Within PBEsol ΔSCF on r²SCAN+rVV10 geometries, a C atom (in C8H26N4Zr; bonded to 3 H and N; one of 8 alike) of reacted Zr(NMe2)4 (turned into C8H26N4Zr (with H2 from the slab, on O)) on hydroxylated α-cristobalite SiO2(101) (single silanols, 4.9 OH/nm²) (coverage 0.61 per nm²) (remark: not checked against measurements; other products may be lower) is found to have a ΔBE(C 1s) relative to C bound to 3 H and N in Zr(NMe2)4(g) of 0.37 eV.
Within scalar-relativistic r²SCAN, the technetium–bismuth neutral-atom pair in isolation (lowest electronic state found, the interaction energy over the bare nuclei's repulsion) (remark: not checked against measurements; r2SCAN's free Tc atom has a configuration that isn't the lowest in CCSD(T); lacks spin-orbit coupling, which matters here) is found to have a screening function at r = 2 Å of 8.94e-05, a screening function at r = 2.2 Å of -3.23e-05 and a screening function at r = 2.4 Å of -8.72e-05.
an Ru atom dissolved interstitially in amorphous InGaZnO4 (charge +4, mean over cells) was studied in r²SCAN+rVV10 on r²SCAN geometries (remark: not checked against measurements; a learned potential made the glass; a lower path may be missing), where its Em (10 Å, from lowest-energy site) equals 4.66 eV.
The band of the twist of CH2 bonded to C and N (mixed with the rock of CH3 bonded to C; the lower in wavenumber of 2 such; one mode per cell) at the reacting site after the step O-H* + Hf(NEtMe)4 → O-Hf(NEtMe)3* + HNEtMe on fully passivated Si(100)-2×1 with one OH on each dimer atom along one side of the row and one H on each along the other (1.2 nm² cell) was studied in rev-vdW-DF2 (remark: not checked against measurements; the product may have lower forms), where its IR intensity per cell with the field normal to the surface equals 0.1 km/mol.
a (001)-oriented tetragonal PbZr0.5Ti0.5O3 film (P4mm) sandwiched between shorted oxygen-terminated RuO2(101) electrodes (11 cation planes thick, ending in PbO, ordered alloy, rutile RuO2 strained to fit the film, single domain, planes counted from the interface that the polarization points away from) was studied in r²SCAN+rVV10 (remark: not checked against measurements; the electrode is strained by up to 5.5%; an interface reacted), where its out-of-plane component of the cation–anion relative polar displacement for cation layer 7 equals 0.41 Å, its out-of-plane component of the cation–anion relative polar displacement for cation layer 8 equals 0.31 Å, its out-of-plane component of the cation–anion relative polar displacement for cation layer 9 equals 0.41 Å, its out-of-plane component of the cation–anion relative polar displacement for cation layer 10 equals 0.30 Å and its out-of-plane component of the cation–anion relative polar displacement for cation layer 11 equals 0.69 Å.
Within r²SCAN, a Ga atom (bonded to 5 O at 1.92 to 2.08 Å) in amorphous InGaZnO_x (In/Ga/Zn molar ratio 1/2/1) (defect-free, quenched sample 2) (remark: such values missed their lab check; a learned potential made the glass) is found to have a ⁷¹Ga NMR quadrupolar coupling parameter C_Q of 13.5 MHz and a η (EFG) of 0.57.
the reaction between surface-bound Zn(C2H5) and H that leaves Zn and C2H6 adsorbed on the (111) plane of nickel was studied in optB88-vdW//rev-vdW-DF2 (remark: this method puts whole depositions too far uphill), where its energy change of the surface reaction, each species adsorbed on its own equals -0.10 eV.
Within r²SCAN+SOC + Boltzmann transport with a constant mean free path, Heusler AlScPd2 (Fm-3m) (r2SCAN structure) (remark: the same calculation in r2SCAN missed its lab check; the lattice has imaginary phonons at 295 K in one or more functionals) is found to have a nH(295 K) from the magnitude of the mean Hall coefficient of 5.26 ×10²² cm⁻³ and a ratio of Hall mobility to mean free path (in nm) at 295 K of 1.21 cm²/Vs.
Within r²SCAN, W at the (11-21)[1-100] symmetric tilt grain boundary of hcp Ru (substituting on the most compressed Ru site, one solute atom per 0.84 nm²) (remark: this method missed its lab check) is found to have a segregation energy from substitutional solution in bulk ruthenium (negative when the solute is bound) of -0.05 eV.
the reaction Al(CH3CH(CH2)CH3)Cl* → AlCl* + CH3CH(CH2)CH3* on Al-terminated Al3Ti(110) was studied in optB88-vdW//rev-vdW-DF2 (remark: the same calculation in rev-vdW-DF2 missed its lab check; the top lies below the separated reactants or products), where its activation energy from the adsorbed reactant equals 0.42 eV.
Within r²SCAN+rVV10, polar orthorhombic (Pca21) ZrO2 with Lu on 6.25% of the cation sites and compensating vacancies on 1.56% of the O sites ((111) film at -2% biaxial strain, one quasi-random Zr30Lu2O63 cell) (remark: not checked against measurements) is found to have an average clamped static dielectric constant of 23.9, an out-of-plane static relative permittivity of the film, strain-clamped of 24.4, an average high-frequency dielectric constant ε∞ of 4.98, a low-frequency dielectric constant along [100], the long axis, at constant strain of 20.0, a static dielectric constant along b at fixed strain of 24.4 and a clamped static relative permittivity along the polar axis c of 27.2.
Within r²SCAN ΔSCF on r²SCAN+rVV10 geometries, a surface Ir atom (bonded to 9 Ir, and to 2 C of the adsorbate; 1.1 Å below the adsorbate-free surface's top heavy atom; one of 2 alike) beside the adsorbed product of the step RuCp2 → Ru(C5H5)* + C5H5* on Ir(111), with a quarter layer of O in fcc hollows (2×2) (coverage 0.98 per nm²) (remark: its lab check passed, but had no case like this; the product may have lower forms) is found to have an Ir 4f7/2 core-level binding energy (CLBE, Fermi-level reference, aligned to one measured peak) of 60.58 eV, an Ir 4f7/2 binding energy shift relative to the substrate peak of -0.23 eV, an initial-state contribution to the Ir 4f7/2 core-level shift relative to the substrate peak of -0.43 eV and a screening component of the substrate-referenced iridium 4f7/2 binding-energy shift of 0.20 eV.
Within r²SCAN+rVV10, polar orthorhombic (Pca21) HfO2 with La on 12.5% of the cation sites and F on 6.25% of the anion sites (stress-free, one quasi-random Hf28La4O60F4 cell, uniform polarization reversal with the polar and spacer layers swapping roles) (remark: not checked against measurements) is found to have an end-point energy difference of the switching path (final minus initial) at fixed dopant arrangement of 70.8 meV per formula unit and a half the switched polarization along c of 44.5 μC cm⁻².
A C atom (in C8H23HfN4; bonded to 3 H and N; one of 7 alike) of reacted Hf(NMe2)4 (split into C8H23HfN4 (on W) and H (on W)) on bare W(110) (coverage 0.88 per nm²) was studied in PBEsol ΔSCF on r²SCAN+rVV10 geometries (remark: not checked against measurements; other products may be lower), where its BE(C 1s) + Φ(adsorbate-free surface) − BE(C 1s, C bonded to 3 H and N in Hf(NMe2)4 gas) equals -0.42 eV.
Within r²SCAN on HSE06 geometries, S on O's site in InGaZnO4 (P2/m) (Ga and Zn ordered in rows, charge +1, spin 1/2, on the O site with 2 Ga and 2 Zn at a mean 2.03 Å, about Cs symmetry, nucleus: O with 2 Ga at 1.89 Å and 1 Zn at 2.02 Å, 2.92 Å from the atom with the most spin) (remark: this charge is never the stable one; in a test radical the isotropic part was over 25% off the all-electron value) is found to have an a_iso(¹⁷O) of -15.3 MHz and an axial component of the ¹⁷O hyperfine tensor, (A∥ − A_iso)/2 of -6.44 MHz.
Within r²SCAN+rVV10 on rescaled PBEsol geometries, the surface step with line direction [001] on the (110) plane of copper (Fm-3m) (unreconstructed, one layer high) (remark: not checked against measurements; not resolved from the numerical error) is found to have a prefactor A of the repulsive energy per unit length A/w² between steps a distance w apart of 29 meV Å.
the gas-phase reaction Zr(SiH3)(OMe)3 → Zr(SiH3)(OMe)2 + OMe was studied in a collision-limit estimate on PBE0-D3(BJ) (remark: not checked against measurements), where its upper bound on log10(k∞/s⁻¹) at 200 °C equals -33.8, its upper bound on log10(k∞/s⁻¹) at 300 °C equals -24.5 and its upper bound on log10(k∞/s⁻¹) at 400 °C equals -18.0.
The ligand transfer O* + NbCl5 → O-NbCl4* + Cl*, which hands Cl to a top Hf atom (originally bonded to 6 O) on pristine monoclinic HfO2(-111) (1.31 nm² cell) was studied in transition-state theory on ωB97M-V//r²SCAN+rVV10 (remark: not checked against measurements; a higher saddle may lie on the way), where its common logarithm of the elementary-step rate constant in s⁻¹ at 150 °C, referenced to the adsorbed state equals 7.5, its common logarithm of the elementary-step rate constant in s⁻¹ at 250 °C, referenced to the adsorbed state equals 8.5 and its common logarithm of the elementary-step rate constant in s⁻¹ at 350 °C, referenced to the adsorbed state equals 9.1.
amorphous In-Ga-Zn oxide (In:Ga:Zn = 3:1:1) (defect-free) was studied in r²SCAN (remark: such values missed their lab check; a learned potential made the glass), where its mean size of the quadrupole coupling C_Q of ⁶⁷Zn (highest of 4 quenched samples) equals 25.2 MHz, its scatter (1σ) of the mean size of the quadrupole coupling C_Q of ⁶⁷Zn (over 4 quenched samples) equals 2.7 MHz, its mean size of the quadrupole coupling C_Q of ⁷¹Ga (mean over 4 quenched samples) equals 17.4 MHz, its mean size of the quadrupole coupling C_Q of ⁷¹Ga (lowest of 4 quenched samples) equals 15.7 MHz, its mean size of the quadrupole coupling C_Q of ⁷¹Ga (highest of 4 quenched samples) equals 19.9 MHz and its scatter (1σ) of the mean size of the quadrupole coupling C_Q of ⁷¹Ga (over 4 quenched samples) equals 1.8 MHz.
Within ωB97M-V//ωB97X-D3(BJ), gaseous GaHCl (name: chlorohydridogallium) is found to have a gallium 4p content of the orbital vacated by vertical electron removal of 32 %, a gallium 4s content of the orbital vacated by vertical electron removal of 29 %, a hydrogen 1s content of the orbital vacated by vertical electron removal of 16 %, a chlorine 3p content of the orbital vacated by vertical electron removal of 15 %, a contribution from outside the free atoms' occupied shells to the orbital emptied by vertical ionisation of 7 % and a root-mean-square radius of the orbital emptied on vertical ionisation of 1.8 Å.
dissociation of adsorbed O2 into 2 adsorbed O atoms on Al/Ir-terminated IrAl(110) was studied in harmonic transition-state theory on RPBE//rev-vdW-DF2 (remark: it probably has a faster way to split; the saddle is mainly another motion than the bond's breaking), where its log10 of the rate constant of the forward reaction in s⁻¹ at 200 °C equals 12.1, its log10 of the rate constant of the forward reaction in s⁻¹ at 300 °C equals 12.2, its log10 of the rate constant of the forward reaction in s⁻¹ at 400 °C equals 12.3, its log10 of the reverse rate constant in s⁻¹ at 300 °C, per site at unit coverages equals -22.7 and its common logarithm of the reaction probability per molecule striking the surface from the gas at 300 °C equals -0.4.
Within TASK, a near-interface V_N in a pseudomorphic Al0.25Ga0.75N/GaN(0001) heterostructure (4.2 Å into the GaN from interface 1, the Ga face, (0001), of GaN against Al0.25Ga0.75N, at a site bonded to 4 Ga) (remark: one site in one model; one charge is only metastable; the same calculation in HSE06 missed its lab check) is found to have a thermodynamic charge-state transition energy (+3/+1) from the valence band top of GaN of -0.03 eV and a thermodynamic charge-state transition energy (+2/+1) from the valence band top of GaN of -0.11 eV.
Within scalar-relativistic r²SCAN, the helium–fluorine neutral-atom pair in isolation (lowest electronic state found, relative to the separate atoms) (remark: not checked against measurements) is found to have a pair potential V(r) at r = 0.6 Å of 24.94 eV, a pair potential V(r) at r = 0.7 Å of 16.22 eV, a pair potential V(r) at r = 0.8 Å of 11.27 eV, a pair potential V(r) at r = 0.9 Å of 7.682 eV, a pair potential V(r) at r = 1 Å of 5.073 eV and a pair potential V(r) at r = 1.1 Å of 3.302 eV.
the gas-phase dissociative electron attachment e⁻ + TiF3Cl → TiF2Cl⁻ + F was studied in B2GP-PLYP-D3(BJ)//ωB97X-D3(BJ) (remark: not checked against measurements; a ground state's spin is unsure), where its thermodynamic threshold energy at 0 K equals 4.23 eV.